First-principles data

W migration by the interstitial mechanism in HfZrO4 [Pc] (an ordered alloy, path: the lowest for long-range travel along one line, charge +2) was studied in PBEsol (remark: a rival form or path lies close; not checked against measurements), where its lowest principal value of the migration dipole tensor, P_saddle − ⟨P_ground⟩ with the ground state averaged over its orientations (positive when it dilates the lattice) equals -26.7 eV, its middle eigenvalue of ΔP = P_saddle − ⟨P_ground state⟩, with ⟨ ⟩ the average over orientations (positive for lattice expansion) equals 0.4 eV and its max. principal value of the migration dipole tensor, transition state minus orientational average of the ground state (> 0 for expansion) equals 10.1 eV. Within r2SCAN+rVV10, O(ads) on bare Ni(100), atomic adsorption (at an adsorbate coverage of 1.04 per square nanometre) is found to have an adsorbate charge state from Bader charge analysis (net charge, electron gain negative) of -1.03 e, a Δφ upon adsorption of 0.07 eV and an absolute net spin population of the adsorbate from Hirshfeld analysis of 0.15 Bohr magnetons. Within ωB97M-V//ωB97X-D3(BJ), gaseous Y(MeCp)3 (name: tris(methylcyclopentadienyl)yttrium) (remark: more diffuse functions might bind the anion more) is found to have an Y 4d component of the MO hosting the attached electron after geometry relaxation of the anion of 53 %, a C 2p component of the MO hosting the attached electron after geometry relaxation of the anion of 17 %, an Y 5s component of the MO hosting the attached electron after geometry relaxation of the anion of 17 %, a proportion of the additional electron's orbital in the relaxed negative ion not described by the free atoms' occupied shells of 11 % and an rms radius of the added electron's orbital at the anion equilibrium geometry of 2.4 Å. Within r²SCAN, an O atom (bonded to 2 Ga and 1 Zn; 3.46 Å from the defect) at interstitial H (charge +1; as a hydroxyl; nearest metals Zn at 2.4 Å, Zn at 2.6 Å, Zn at 2.6 Å, Zn at 3.0 Å and Ga at 3.0 Å) in amorphous Ga-Zn mixed oxide with a molar Ga-to-Zn ratio of 1:5 (remark: such values missed their lab check; a learned potential made the glass) is found to have an electric quadrupole coupling constant C_Q of the O-17 nucleus of 5.20 MHz and a η (EFG) of 0.78. Interstitial P in rutile MgF2 [P42/mnm] was studied in r²SCAN (remark: the spin is unsure; a lower state may be missing), where its unpaired-electron count n_unp at a net charge of -2 equals 1, its unpaired-electron count n_unp at a net charge of -3 equals 0.0, its local magnetic moment on the P atom in charge state +2, within its PAW sphere equals 0.40 Bohr magnetons, its local magnetic moment on the P atom in charge state 0, within its PAW sphere equals 0.38 Bohr magnetons and its local magnetic moment on the P atom in charge state -2, within its PAW sphere equals 0.36 Bohr magnetons. gaseous InCl2(SMe) was studied in PBE0-D3(BJ), where its dipole moment equals 2.68 D, its highest occupied molecular orbital eigenvalue, ε_HOMO equals -7.65 eV, its calculated HOMO–LUMO gap equals 5.31 eV, its zero-point correction equals 108.0 kJ mol⁻¹, its absolute entropy at 298 K (standard state) equals 397 J/(mol K) and its harmonic wavenumber of the most intense infrared absorption equals 376 cm^-1. the reaction Ti(N(CH3)2)2Cl2(g) + Si2Cl6(g) + 3 H2(g) → TiSi2(s) + 2 CH3NCH2(g) + 8 HCl(g) was studied in optB88-vdW//rev-vdW-DF2 (remark: this method missed its lab check, putting depositions too far uphill), where its ΔE_elec of reaction equals 9.58 eV, its ΔG_rxn (200 °C, each gas at 1 bar) equals 5.80 eV, its ΔG_rxn (300 °C, each gas at 1 bar) equals 5.09 eV and its ΔG_rxn (400 °C, each gas at 1 bar) equals 4.39 eV. the aqueous-phase reaction between HCl and Hf(OH)3(OAl(OH)2(H2O)) producing Al(OH)3(H2O) and HfCl(OH)3 (1 M in pure H2O, no dissociation, no explicit solvent waters) was studied in DLPNO-CCSD(T)/CBS//B3LYP-D4 plus ωB97M-V/SMD solvation (remark: checked against only a few measurements), where its Gibbs free energy of reaction at 25 °C equals -25.2 kJ mol⁻¹. polar o-Hf0.5Zr0.5O2 co-doped on the cation sublattice with Ca (6.25%) and W (6.25%) (zero stress, single Hf14Zr14Ca2W2O64 SQS, single domain, axis 1 ∥ long axis, axis 3 ∥ P (fluorite reference)) was studied in LDA (remark: not checked against measurements), where its d33 piezoelectric coefficient equals -3.2 pm/V, its d31 piezoelectric coefficient equals -1.8 pm/V, its d32 piezoelectric coefficient equals -2.0 pm/V, its d15 piezoelectric coefficient equals -1.8 pm/V, its d24 piezoelectric coefficient equals 8.8 pm/V and its effective piezoelectric coefficient d33,f of a clamped film along c equals -4.52 pm/V. Within r²SCAN, vanadium at the Si position in beta-Si3N4 (most stable geometry for each charge state) (remark: the supercell may bias an open shell's anisotropy; not checked against measurements) is found to have a dE_f/dε for biaxial strain in the (001) plane, tension positive, q = 0 of -111 meV/%, a minimum ∂E_form/∂ε over orientations, uniaxial tension along [100] with lateral relaxation, charge state 0 of -48 meV/% and a maximum ∂E_form/∂ε over orientations, uniaxial tension along [100] with lateral relaxation, charge state 0 of -16 meV/%. The reaction Ru(tmm)(CO)3 → Ru(tmm)(CO)2* + CO (Ru(tmm)(CO)3 = tricarbonyl(trimethylenemethane)ruthenium) at a full inhibitor layer of 1,3-dimethylimidazol-2-ylidene (bound by IMe + H* → C5H9N2*; 0.7 per nm²) on methylated amorphous SiO2 with 2.8 Si-CH3/nm² and 1.4 OH/nm² (model of SiOCH) (surface cell area 1.45 nm²) was studied in r2SCAN+rVV10 (remark: not checked against measurements; an unconfirmed saddle; one patch of a glass that a learned potential made; the slab may have a lower form), where its energy of the transition state with respect to the separated reactants equals 1.13 eV, its activation energy Ea referenced to the adsorbed state equals 1.68 eV and its ΔETS = ETS(with inhibitor) − ETS(without inhibitor), best site on each surface equals -0.07 eV. SiH2Cl adsorbed on (112)-oriented, Si-terminated tetragonal MoSi2 after predeposition of 16.9 Si atoms per nm² (supercell area of 1.24 nm²) was studied in r2SCAN+rVV10//rev-vdW-DF2 (remark: the same calculation in rev-vdW-DF2 missed its lab check on clean surfaces; the surface itself rearranges; the layer rearranges into a lower form than its reference; the layer has a lower arrangement that the search missed), where its formation energy relative to SiH4(g), HCl(g) and H2(g) equals -1.82 eV. gaseous Co(CO)4 (name: tetracarbonylcobalt) was studied in ωB97M-V//ωB97X-D3(BJ) (remark: far from the other functionals; a ground state's spin is unsure), where its adiabatic IE equals 7.02 eV. interstitial O in a-InGaZnO4 at a reduced density of 5.53 g/cm³ was studied in DD-PBE0 (remark: a learned potential made the glass; not checked against measurements, and a related check on crystals missed), where its SD of the (0/-2) CTL over sites equals 0.27 eV and its standard deviation σ of the site-resolved (0/-2) charge-state transition levels referenced to the valence-band maximum equals 0.33 eV. the gas-phase dissociative ionization e⁻ + InHEt2 → InEt2⁺ + H + 2 e⁻ was studied in CCSD(T)//ωB97X-D3(BJ) (remark: not checked against measurements), where its 0 K thermochemical limit for the reaction equals 8.69 eV. Within HSE06 on r2SCAN geometries, an O atom (bonded to 1 In and 3 Ga; to 1 In and 2 Ga without the defect; 2.92 Å from the defect) at an O vacancy holding one H (charge +1; as H on metal; the missing O was bonded to 2 In and 2 Ga; nearest metals Ga at 1.8 Å, Ga at 2.2 Å, In at 2.3 Å, In at 2.7 Å and Ga at 3.5 Å) in amorphous In-Ga mixed oxide with a molar In-to-Ga ratio of 1:2 (remark: such values missed their lab check; a learned potential made the glass; includes a lasting rearrangement of the glass; the sign means little, as η is near 1) is found to have an electric quadrupole coupling constant C_Q of the O-17 nucleus of -3.34 MHz. Within r²SCAN, an O atom (bonded to 2 In and 2 Ga; to 1 In and 3 Ga without the defect; 3.93 Å from the defect) at interstitial H (charge +1; as a hydroxyl; nearest metals Ga at 2.3 Å, Zn at 2.4 Å, Ga at 2.8 Å, In at 3.1 Å and Zn at 3.2 Å) in amorphous In-Ga-Zn-O (In:Ga:Zn = 4:2:3) (remark: not checked against measurements; a learned potential made the glass; without the cell's charged background, about 0.2 eV higher per unit of positive charge; with the core hole its sign may differ) is found to have an O 1s BE shift (initial state only) vs. mean O BE of the defect-free film of 0.05 eV and an initial-state O 1s core-level binding energy shift relative to the same atom in the defect-free structure of -0.27 eV. dicobalt hexacarbonyl tert-butylacetylene adsorbed on bare Cu(111) (molecular adsorption, coverage 0.67 nm⁻²) was studied in rev-vdW-DF2 (remark: the same calculation in r2SCAN+rVV10 missed its lab check; partly dissociated, with a bond stretched by over 18%), where its adsorption energy, defined as E(adsorbate/surface) − E(surface) − E(free adsorbate) equals -1.48 eV. Within PBEsol, polar orthorhombic (Pca21) ZrO2 with Ti on 6.25% of the cation sites ((001) film at -3% biaxial strain, one quasi-random Zr30Ti2O64 cell, single domain, axis 1 the long one and 3 along the polarization as counted from fluorite) (remark: not checked against measurements) is found to have an elastic modulus C44 of 84 GPa, an elastic modulus C55 of 98 GPa and an elastic modulus C66 of 147 GPa. Within RPBE, a 4-atom Ru cluster on bare RuO2(110) (lowest form found, unreacted with the surface) (remark: the same calculation in r2SCAN+rVV10 missed its lab check; rests on an intact structure that is metastable against reacting with the surface; the slab's magnetism may be an artefact) is found to have an E_(N−1) + E1 − EN (adsorbed clusters and isolated adatom) of 2.18 eV and a splitting energy into 2-atom + 2-atom adsorbed clusters of 2.55 eV. Within CCSD(T)//ωB97X-D3(BJ), the gas-phase dissociative ionization e⁻ + AlCl(NEt2) → Al(NEt2) + Cl⁺ + 2 e⁻ (remark: not checked against measurements) is found to have a 0 K thermochemical limit for the reaction of 16.22 eV. The etch step *RuF3 + *F → RuF4(g) (the Ru is an adatom, and takes F from the terrace) on Ru(0001) with 4.0×10¹⁴ F/cm² on its terrace (1.01 nm² supercell) was studied in rev-vdW-DF2//r2SCAN+rVV10 (remark: not checked against measurements; a higher saddle may lie on the way; a structure isn't fully relaxed; its electronic state is in doubt), where its activation energy equals 0.64 eV and its reverse barrier from the adsorbed products equals 0.10 eV. The reaction O-H* + HfCp2Me2 → O-Hf(C5H5)2Me* + CH4 (HfCp2Me2 = bis(cyclopentadienyl)dimethylhafnium) at a full inhibitor layer of (dimethylamino)trimethylsilane (bound by SiMe3(NMe2) + H* → SiC3H9* + C2H7N; 2.5 per nm²) on amorphous HfO2 surface bearing 6.7 OH groups per nm² (cell footprint 1.19 nm², gas pressure set to 10 Pa) was studied in transition-state theory on HSE06-D3(BJ)//r2SCAN+rVV10 (remark: not checked against measurements; one patch of a glass that a learned potential made; with estimated vibrations), where its Arrhenius Ea of the reaction from the adsorbed state at 250 °C equals 2.15 eV, its log10 k_fwd (k_fwd in s⁻¹, adsorbed reactant) at 250 °C equals -9.5, its common logarithm of the rate coefficient for the reverse process (per second) at 250 °C equals -10.7, its Ea,des of the gaseous product at 250 °C (Arrhenius) equals 0.05 eV, its log10 of the rate coefficient for desorption of the gaseous product in s⁻¹ at 250 °C equals 12.4 and its log10 of the reactive sticking coefficient at 250 °C equals -20.0. the gas-phase dissociative electron attachment e⁻ + SiHCl2I → SiHClI + Cl⁻ was studied in PBE0-D3(BJ)//ωB97X-D3(BJ) (remark: not checked against measurements), where its 0 K thermochemical limit for the reaction equals 0.96 eV. The reaction Si-N + NH3 → Si-NH2 + H-N of one molecule with one Si-N bond in amorphous SiOCN with 11% H (modelled as Si40O40N18C10H14) (at one 1.77 Å bond picked as typical, with the attacked Si bonded to 1 O and 3 N, and the leaving N to 3 Si at angles of 119° and 122° to the bond) was studied in r2SCAN on r2SCAN+rVV10 geometries (remark: the same calculation in r2SCAN+rVV10 missed its lab check on reaction energies; the glass is a bond-switching model), where its reaction energy relative to the gas-phase molecule and the pristine glass (negative = exothermic) equals 1.50 eV. Within HSE06, Ti_Pt defect in a free-standing 1T-PtSe2 monolayer (remark: a hybrid suits the metal reservoir poorly; not checked against measurements) is found to have a formation energy when neutral (from hcp Ti and fcc Pt) of -1.84 eV. NH2 adsorbed on TiN(111), with a full layer of NH in the places of the next N (coverage 1.08 per nm², intact) was studied in RPBE (remark: an idealized termination; at best metastable, as a reacted form is lower in r2SCAN+rVV10; a bond of the surface opens), where its shortest bond length between an N atom of the adsorbate and an Ti atom of the surface equals 1.94 Å. Within scalar-relativistic r2SCAN, the Se–W pair (neutral atoms, isolated) (lowest state found, φ defined by V(r) = (Z_1Z_2e²/4πε_0r)φ(r)) (remark: not checked against measurements) is found to have a ratio of the interatomic potential to the unscreened nuclear Coulomb repulsion at 0.8 Å of 0.0112 and a ratio of the interatomic potential to the unscreened nuclear Coulomb repulsion at 0.9 Å of 0.00773. Within CCSD(T)//ωB97X-D3(BJ), the gas-phase dissociative electron attachment e⁻ + PdCp → Pd + Cp⁻ (remark: not checked against measurements; a structure keeps a stray imaginary mode) is found to have a 0 K thermochemical limit for the reaction of 0.17 eV. the aqueous cleavage of the Ti-N bond of Ti(NH2)3-NHTi(NH2)3 (a cluster model of a nitrogen-rich nitride of Ti) by F⁻ (3 extra explicit H2O, [etchant] = 1 M, incoming ligand coordinates to the metal first) was studied in ωB97M-V/C-PCM//B3LYP-D4 (remark: this method missed its lab check; rough, as its top isn't a saddle; the metal has fewer neighbors than in many solids, so may react far more easily than its film; the metal may hold too few waters; ωB97M-V's barriers on metals are below measured ones; forms with a further bridge, which can be much lower, were left out), where its ΔG‡(25 °C, largest rise from reactants or any earlier minimum) equals 31.3 kJ mol⁻¹ and its log10 k (Eyring, per bond, k in s⁻¹, 25 °C, 1 M etchant) equals 7.3. Within HSE06, Ba at the W position in 2H-WSe2 (Δμi = 0 for all elements, relative to the elemental phases) (remark: not converged with the cell's size; a hybrid suits this metal reservoir poorly; not checked against measurements) is found to have a formation energy in the 0 charge state with the Fermi level at the valence band maximum of 5.31 eV. the step in which adsorbed AlH(CH3)2 and adsorbed IrF6 react to give adsorbed AlH(CH3)2F and adsorbed IrF5 on Al/Ir-terminated IrAl(110) was studied in harmonic transition-state theory on optB88-vdW//rev-vdW-DF2 (remark: the same calculation in rev-vdW-DF2 missed its lab check on barriers; a bond is so stretched that an adsorbate may be little more than its pieces; the surface itself rearranges; the barrier may be far too high, as the path may not begin at the reactant's lowest pose; the saddle is mainly another motion than the bond's breaking; further bonds break past the saddle), where its log10 k_fwd (s⁻¹ per site, unit coverages) at 200 °C equals 3.4, its log10 k_fwd (s⁻¹ per site, unit coverages) at 300 °C equals 5.0 and its log10 k_fwd (s⁻¹ per site, unit coverages) at 400 °C equals 6.1.